{"compound": "rhombohedral Y3O", "space_group": "R-3c", "method": "DFT (r2SCAN)", "density [g cm⁻³]": 5.03, "formation energy with respect to competing phases [meV per atom]": 99, "energy of cohesion [eV/atom]": 5.32, "DOS at EF [per eV per atom]": 0.81}
{"compound": "monoclinic ordered Sr0.75Ca0.25SiO3", "space_group": "C2", "method": "DFT (r2SCAN)", "density [g cm⁻³]": 3.76, "energy of cohesion [eV/atom]": 6.22}
{"compound": "triclinic Cu3Mo2O9", "space_group": "P-1", "method": "DFT (r2SCAN)", "density [g cm⁻³]": 4.65, "formation energy with respect to competing phases [meV per atom]": 2, "energy of cohesion [eV/atom]": 4.99}
{"compound": "orthorhombic LaLuO3", "method": "DFT (r2SCAN)", "density [g cm⁻³]": 8.21, "formation energy with respect to competing phases [meV per atom]": -12, "energy of cohesion [eV/atom]": 7.14}
{"compound": "trigonal LiNdCu2P2", "space_group": "P-3m1", "method": "DFT (r2SCAN)", "density [g cm⁻³]": 6.01, "formation energy with respect to competing phases [meV per atom]": -46, "DOS at EF [per eV per atom]": 0.07}
{"compound": "orthorhombic MgAl2GeN4", "space_group": "Pmn21", "method": "DFT (r2SCAN)", "density [g cm⁻³]": 3.89, "formation energy with respect to competing phases [meV per atom]": 5, "energy of cohesion [eV/atom]": 5.17}
{"compound": "hexagonal ZrTa2B6", "space_group": "P6/mmm", "method": "DFT (r2SCAN)", "density [g cm⁻³]": 10.11, "formation energy with respect to competing phases [meV per atom]": 38, "energy of cohesion [eV/atom]": 7.34, "DOS at EF [per eV per atom]": 0.24}
{"compound": "CaIr3Si2", "space_group": "Imma", "method": "DFT (r2SCAN)", "density [g cm⁻³]": 11.59, "formation energy with respect to competing phases [meV per atom]": 27, "energy of cohesion [eV/atom]": 6.35, "DOS at EF [per eV per atom]": 0.30}
{"compound": "orthorhombic MgPt3O6", "space_group": "Cmmm", "method": "DFT (r2SCAN)", "density [g cm⁻³]": 10.46, "formation energy with respect to competing phases [meV per atom]": -42, "energy of cohesion [eV/atom]": 4.71}
{"compound": "rhombohedral LiScSe2", "space_group": "R-3m", "method": "DFT (r2SCAN)", "density [g cm⁻³]": 4.22, "formation energy with respect to competing phases [meV per atom]": -63, "energy of cohesion [eV/atom]": 4.50}
{"compound": "Ag2CdSiO4", "space_group": "I-4", "method": "r²SCAN+rVV10", "density [g cm⁻³]": 6.67, "formation energy with respect to competing phases [meV per atom]": 71, "energy of cohesion [eV/atom]": 4.48}
{"compound": "monoclinic CuMg9O10", "space_group": "C2/m", "method": "r²SCAN+U", "density [g cm⁻³]": 3.94, "formation energy with respect to competing phases [meV per atom]": 21}
{"compound": "monoclinic Cr2VTe4", "space_group": "C2/m", "method": "r²SCAN+rVV10", "density [g cm⁻³]": 6.43, "formation energy with respect to competing phases [meV per atom]": 3, "energy of cohesion [eV/atom]": 3.71, "DOS at EF [per eV per atom]": 0.37}
{"compound": "orthorhombic Ti3SiN", "space_group": "Cmcm", "method": "DFT (r2SCAN)", "density [g cm⁻³]": 4.74, "formation energy with respect to competing phases [meV per atom]": -38, "energy of cohesion [eV/atom]": 5.99, "DOS at EF [per eV per atom]": 0.46}
{"compound": "AgVP2S6", "space_group": "P1", "method": "r²SCAN+rVV10", "density [g cm⁻³]": 3.37, "formation energy with respect to competing phases [meV per atom]": 5, "energy of cohesion [eV/atom]": 3.89}
{"compound": "orthorhombic PrCuSn2", "space_group": "Cmcm", "method": "DFT (r2SCAN)", "density [g cm⁻³]": 7.68, "formation energy with respect to competing phases [meV per atom]": 24, "DOS at EF [per eV per atom]": 0.19}
{"compound": "V2O3", "space_group": "C2/c", "experimental value": "V2O3 (R-3c): density 4.87 g/cm³ (293 K)", "method": "r²SCAN+U", "density [g cm⁻³]": 4.91, "formation energy with respect to competing phases [meV per atom]": -47}
{"compound": "MoSi2-type Ti2Zn", "method": "DFT (r2SCAN)", "density [g cm⁻³]": 5.55, "formation energy with respect to competing phases [meV per atom]": -5, "energy of cohesion [eV/atom]": 3.79, "DOS at EF [per eV per atom]": 0.90}
{"compound": "orthorhombic YTa3C4", "space_group": "Cmmm", "method": "DFT (r2SCAN)", "density [g cm⁻³]": 11.74, "formation energy with respect to competing phases [meV per atom]": 35, "energy of cohesion [eV/atom]": 7.92, "DOS at EF [per eV per atom]": 0.27}
{"compound": "orthorhombic ScRh2Sn2", "space_group": "Pmmn", "method": "DFT (r2SCAN)", "density [g cm⁻³]": 8.46, "formation energy with respect to competing phases [meV per atom]": 24, "energy of cohesion [eV/atom]": 5.03, "DOS at EF [per eV per atom]": 0.31}
{"compound": "Li2PbF6", "space_group": "P-31m", "method": "DFT (r2SCAN)", "density [g cm⁻³]": 5.51, "formation energy with respect to competing phases [meV per atom]": -69, "energy of cohesion [eV/atom]": 3.89}
{"compound": "LiNi2Rh", "space_group": "Cmmm", "method": "DFT (r2SCAN)", "density [g cm⁻³]": 8.13, "formation energy with respect to competing phases [meV per atom]": 43, "energy of cohesion [eV/atom]": 4.12, "DOS at EF [per eV per atom]": 0.76}
{"compound": "monoclinic Tl2Sn2S5", "space_group": "C2/c", "experimental value": "density 5.73 g/cm³ (X-ray density, X-ray diffraction)", "method": "r²SCAN+rVV10", "density [g cm⁻³]": 5.72, "formation energy with respect to competing phases [meV per atom]": 9, "energy of cohesion [eV/atom]": 3.49}
{"compound": "rhombohedral Al2CS", "space_group": "R-3m", "method": "r²SCAN+rVV10", "density [g cm⁻³]": 2.65, "formation energy with respect to competing phases [meV per atom]": -27, "energy of cohesion [eV/atom]": 5.30}